Simulation summary

When a free-standing brookite TiO$_2$(100) slab with 6 cation layers (Miller indices referred to a 9.2 × 5.4 × 5.1 Å cell, 1 NH$_3$ adsorbed per 28 Å² surface cell on each side) is calculated with one-shot HSE06 on r2SCAN+rVV10 orbitals and geometries (remark: this method missed its lab check; sensitive to the arrangement of H; the k-mesh can miss a band edge), the ionisation energy (from the bulk band edge, mean of both faces) is 6.83 eV.
We ran PBE0-D3(BJ)//ωB97X-D3(BJ) on the gas-phase dissociative electron attachment e⁻ + Mo(O)EtCl → Mo(O)Et + Cl⁻ (remark: not checked against measurements; a ground state's spin is unsure) and found that its thermochemical threshold energy at 0 K is 1.00 eV.
We ran RPBE//rev-vdW-DF2 on Nb2P5 [Pnma] (remark: not checked against measurements) and found that its harmonic enthalpy of formation at 298 K (from solid Nb and black phosphorus) is -0.581 eV/atom.
When the Na interstitial in alpha-germanium (q = +1, without phonon-carrier scattering) is calculated with HSE06 (partly with r2SCAN force constants) + T-matrix and Boltzmann transport (remark: the same calculation in r2SCAN missed its lab check on dopants that give free carriers), the lattice thermal conductivity at 300 K (1e17 defects/cm³) is 66.5 W/(m K), the lattice thermal conductivity at 300 K (1e18 defects/cm³) is 66.2 W/(m K), the lattice thermal conductivity at 300 K (1e19 defects/cm³) is 63.9 W/(m K), the lattice thermal conductivity at 300 K (1e20 defects/cm³) is 51.7 W/(m K) and the lattice thermal conductivity at 300 K (1e21 defects/cm³) is 31.0 W/(m K).
We ran RPBE + harmonic transition-state theory on rescaled r2SCAN geometries and vibrations on interstitial He (He$_\text{i}$) diffusion in cubic Rh (rhodium metal) [Fm-3m] (remark: not checked against measurements; rough, as the barrier is comparable to kT; most of the impurity would be trapped at vacancies, so a measured diffusivity would be lower) and found that its log10 of the diffusivity in m²/s (100 °C) is -9.7, its log10 of the diffusivity in m²/s (400 °C) is -8.7, its log10 of the diffusivity in m²/s (800 °C) is -8.2, its activation energy of diffusion (Arrhenius slope at 400 °C) is 0.17 eV and its log10 of the diffusion prefactor D0 in m²/s (400 °C) is -7.4.
When one NH3 molecule in F-doped silicon oxide (SiOF) with 7 at.% F (amorphous Si$_{36}$F$_8$O$_{68}$ model) (most stable location in one simulation box, center-to-nearest-atom distance in undisturbed glass: 2.16 Å, shortest contact: H···F 2.01 Å) is calculated with r2SCAN+rVV10 (remark: not checked against measurements; the glass is a bond-switching model), the solution energy (from the free gas, negative if bound) is -0.47 eV and the zero-point correction to the solution energy is 0.16 eV.
When CF$_4$ on θ = 0.25 ML O (fcc hollows, 2×2) on Ir(111) (undissociated, 0.98 molecules/nm²) is calculated with r2SCAN+rVV10 (remark: not checked against measurements), the adsorption energy (negative if bound) is -0.30 eV.
We ran r2SCAN on r2SCAN+rVV10 geometries on a surface Co atom (bonded to 9 Co, and to Cl of the adsorbate; 0.1 Å above the adsorbate-free surface's top heavy atom; one of 2 alike) beside intact adsorbed MoO2Cl2 on adsorbate-free Co(0001) (surface coverage 1.19 nm⁻²) (remark: partly dissociated, with a bond stretched by over 18%; at best metastable, as a reacted form is lower) and found that its Bader charge of Co (ground state) is 0.11 e, its Bader charge of Co (with the core hole, counting its charge) is 0.00 e, its local spin moment of Co (ground state) is 1.84 μB and its local spin moment of Co (with the core hole) is 0.51 μB.
When a C atom (in C2H6Al; bonded to 3 H and Al; C-Al 1.99 Å) of the adsorbed product of the step O-SiMe3* + Al2Me6 → O-Al2Me5* + SiMe4 (earlier: SiMe3(NMe2) binds at O-H and loses NMe2 as HNMe2) on hydroxylated α-Al$_2$O$_3$ (0001) facet with bridge-bonded OH at a surface concentration of 15.3/nm² (surface coverage 0.73 nm⁻²) is calculated with r2SCAN ΔSCF on r2SCAN+rVV10 geometries (remark: not checked against measurements; the product may have lower forms), the core-level C 1s binding-energy shift (relative to C bonded to 3 H and Al in gaseous Al2Me6) is -1.54 eV, the initial-state part of the C 1s shift (relative to C bonded to 3 H and Al in gaseous Al2Me6) is -0.75 eV and the final-state (screening) part of the C 1s shift (relative to C bonded to 3 H and Al in gaseous Al2Me6) is -0.79 eV.
When Sn-doped Σ13 (510)[001] symmetric tilt grain boundary in bcc Mo (one impurity atom per 0.76 nm²) is calculated with DFT-r2SCAN (remark: this method missed its lab check), the segregation energy from a substitutional site in bulk Mo (negative if bound) (most stable site) is -1.19 eV.
We ran DFT-PBEsol on S substituting for Co at the coincidence interface of Si-terminated CoSi2(111) with β-Si3N4(0001) (one impurity atom per 0.49 nm², near-coincidence match of 4:1 surface cells, in-plane rotation 0°, misfit accommodated by straining Si$_3$N$_4$ -1.2% and -1.2%) (remark: the same calculation in r2SCAN missed its lab check; an idealized interface, with no sites tried inside the Si3N4; the fracture surfaces are metastable) and found that its Rice-Wang change in the work of separation per solute atom (negative if embrittling) (solute on the CoSi2 fracture surface) is -0.91 eV.
When gaseous W(OH)⁻ (quintet, anion of: hydroxotungsten) is calculated with ωB97X-D3(BJ), the W-O distance is 1.971 Å.
When gaseous CHCNH2 (10 Pa in N$_2$ diluent (100 Pa)) is calculated with unimolecular rate theory on r2SCAN-D4//PBE0-D3(BJ) (remark: the same calculation in ωB97M-V missed its lab check on main-group rates; faster routes may be missing), the log10 of an upper bound on the total one-step unimolecular decomposition rate in s⁻¹ (100 °C) is -30.1, the log10 of an upper bound on the total one-step unimolecular decomposition rate in s⁻¹ (200 °C) is -20.8, the log10 of an upper bound on the total one-step unimolecular decomposition rate in s⁻¹ (300 °C) is -14.8 and the log10 of an upper bound on the total one-step unimolecular decomposition rate in s⁻¹ (400 °C) is -10.6.
When gaseous GaEt3 (name: triethylgallium (TEGa)) is calculated with ωB97M-V without VV10//ωB97X-D3(BJ), the dipole moment is 0.01 D.
When cubic CaIn [Pm-3m] (after r2SCAN structural relaxation) is calculated with DFT-PBEsol (remark: the lattice has imaginary phonons at 295 K in one or more functionals), the product ρλ of resistivity and mean free path (constant mean free path) is 12.2 ×10⁻¹⁶ Ω m².
We ran rev-vdW-DF2//r2SCAN+rVV10 on the reaction Zr(py)* + 4 F* → Zr vacancy + ZrF4(py)(g) (py = pyridine) at a top Zr atom (originally bonded to 6 F) on (-111)-oriented β-ZrF$_4$ surface (1.80 nm² surface cell) (remark: not checked against measurements; a state may be metastable) and found that its desorption energy of the etch product is 2.14 eV.
When Hf(MeCp)2Me(OMe) adsorbed on dried amorphous SiO2, with strained, exposed Si and 1.4 free OH per nm² (undissociated, 0.69 molecules/nm²) is calculated with r2SCAN+rVV10 (remark: one small patch, and a learned potential made the glass; the surface is metastable, as it has a lower form), the shortest bond from adsorbate Hf to surface O is 2.38 Å, the shortest bond from adsorbate O to surface Si is 1.70 Å, the largest change in Hf-O bond length on adsorption is 0.341 Å, the largest change in Hf-C bond length on adsorption is -0.066 Å and the largest change in C-O bond length on adsorption is 0.062 Å.
We ran DFT-HSE06 on Zn on the Hf site in zircon-type hafnium silicate (most stable configuration of each charge state) (remark: not checked against measurements) and found that its lowest principal value of the elastic dipole (positive if it expands the crystal) (charge -2, Fermi level at the valence band top) is 2.3 eV, its middle principal value of the elastic dipole (positive if it expands the crystal) (charge -2, Fermi level at the valence band top) is 2.3 eV and its highest principal value of the elastic dipole (positive if it expands the crystal) (charge -2, Fermi level at the valence band top) is 9.9 eV.
We ran rev-vdW-DF2//r2SCAN+rVV10 on the reaction SiMe3(NHSiMe3) → SiMe3* + NHSiMe3* (SiMe3(NHSiMe3) = hexamethyldisilazane) on bare W(110) (1.13 nm² cell) (remark: not checked against measurements) and found that its reaction energy (from the separated reactants to the adsorbed products) is -2.14 eV.
We ran DFT-HSE06 on wurtzite Al$_{0.83}$Sc$_{0.17}$N with 8.33% Ga on the cation sublattice (no applied stress, one SQS realization with cell contents Al$_{36}$Sc$_8$Ga$_4$N$_{48}$) (remark: not checked against measurements) and found that its lattice constant a is 3.186 Å and its lattice constant c is 5.020 Å.
We ran RPBE//r2SCAN+rVV10 on the reaction Zr* + 4 F* + 2 CH4(g) → ZrF2(CH3)2(g) + 2 HF(g) at the added Zr atom (originally bonded to 6 F) on β-ZrF$_4$(100) with one additional formula unit of ZrF$_4$ (1.54 nm² surface cell) (remark: r2SCAN+rVV10 missed its lab check on which materials etch) and found that its overall reaction energy per atom removed is 4.54 eV.
We ran DFT-r2SCAN on an extra Na atom in silicon-rich hydrogenated amorphous silicon nitride (SiN:H) with 13% H (charge 0, mean over cells) (remark: not checked against measurements; the glass is a bond-switching model; charge or spin leaves the guest in some cells; a lower path may be missing) and found that its barrier to migrate 10 Å from its lowest site is 2.47 eV.
When the fluorinated (111) surface of cubic bixbyite In$_2$O$_3$, 3.4 F atoms/nm² (1.78 nm² surface cell) is calculated with HSE06-D3(BJ)//r2SCAN+rVV10, the highest occupied level of the slab (relative to vacuum) is -7.94 eV and the lowest unoccupied level of the slab (relative to vacuum) is -4.98 eV.
We ran DFT-r2SCAN on an O atom (bonded to 1 In, 1 Ga and 2 Zn; 3.32 Å from the defect) at an O vacancy (charge +2; the missing O was bonded to 2 In and 1 Zn; nearest metals Zn at 2.0 Å, In at 2.4 Å, In at 2.6 Å, In at 3.1 Å and Zn at 3.1 Å) in amorphous In-Ga-Zn-O (In:Ga:Zn = 4:2:3) (remark: such values missed their lab check; a learned potential made the glass) and found that its quadrupole coupling C_Q of ¹⁷O is -4.05 MHz and its field-gradient asymmetry η is 0.84.
We ran ωB97X-D3(BJ) on the gas-phase addition VOCl3 + SiH4 → V(SiH3)(OH)Cl3 (remark: a species has a lower, rearranged form) and found that its Hirshfeld charge on the V in the product is 0.33 e.
We ran DFT-r2SCAN on an O atom (bonded to 1 In, 1 Ga and 1 Zn; 2.92 Å from the defect) at an O vacancy holding one H (charge +1; as H on metal; the missing O was bonded to 1 In and 3 Zn; nearest metals Zn at 2.0 Å, In at 2.1 Å, Zn at 2.4 Å, Zn at 2.5 Å and Zn at 3.4 Å) in amorphous In-Ga-Zn-O (In:Ga:Zn = 3:1:2) (remark: such values missed their lab check; a learned potential made the glass) and found that its quadrupole coupling C_Q of ¹⁷O is 5.59 MHz and its field-gradient asymmetry η is 0.61.
We ran HSE06-D3//r2SCAN+rVV10 on HCl adsorbed on hydroxylated hexagonal La2O3(0001), with 10.0 OH per nm² (coverage 0.83 per nm², intact) (remark: not checked against measurements; one of several forms of this termination; the surface is metastable, as it has a lower form; at best metastable, as a reacted form is lower in r2SCAN+rVV10) and found that its adsorption energy (negative if bound) is -0.22 eV.
When the reaction H2O* → OH* + H* on Si-terminated CoSi2(111) precovered with 5.4 SiCl per nm² (surface cell area 1.12 nm²) is calculated with rev-vdW-DF2 (remark: this method missed its lab check on clean surfaces' barriers; any barrier to entering the layer is left out), the energy of the transition state relative to the gas-phase reactant is -0.08 eV.
When Sr-substituted polar orthorhombic ZrO$_2$ with Sr on 6.25% of cation sites and 3.12% of the O sites vacant to compensate it (σ = 0, Zr$_{30}$Sr$_2$O$_{62}$ SQS (one configuration), monodomain, direction 1 = longest axis, direction 3 = +P defined from the fluorite structure) is calculated with r2SCAN+rVV10, the clamped-ion piezoelectric constant e33 is 0.55 C/m², the internal-strain part of the piezoelectric constant e33 is -2.14 C/m² and the clamped-ion elastic constant C33 is 399 GPa.
When an N atom (bonded to 2 C and Hf, and to Ta of the surface; one of 3 alike) of intact adsorbed HfCp(NMe2)3 on distorted form of the adsorbate-free c-TaN(100) surface (surface coverage 0.65 nm⁻²) is calculated with RPBE ΔSCF on r2SCAN+rVV10 geometries (remark: its lab check passed, but had no case like this; the thin slab distorts; the surface is metastable, as it has a lower form; the slab is probably too thin, so it may be 0.4 eV off; a bond of the surface opens), the core-level N 1s binding energy (from the Fermi level, calibrated to one measured line) is 398.99 eV and the core-level N 1s binding-energy shift (relative to the substrate's own line) is 0.54 eV.
When a gas-phase ligand-exchange intermediate (reactants Ti(CH$_3$)Cl$_3$ + BH$_3$, products TiH(CH$_3$)Cl$_2$ + BH$_2$Cl) (spin multiplicity 1, containing both the breaking and the forming bonds) is calculated with PBE0-D3(BJ)//ωB97X-D3(BJ) (remark: not checked against measurements), the enthalpy at 298 K relative to the separated reactants is -76.4 kJ/mol.
We ran r2SCAN+rVV10 on H$_2$O adsorbate on a substrate-free WSe$_2$ monolayer (undissociated, 0.66 molecules/nm²) and found that its deformation energy of the surface is 0.00 eV, its deformation energy of the adsorbate is 0.00 eV, its interaction energy of the deformed adsorbate and surface is -0.14 eV, its nonlocal dispersion term of the adsorption energy is -0.08 eV, its zero-point energy change on adsorption is 0.02 eV and its highest harmonic wavenumber of the adsorbate is 3875 cm-1.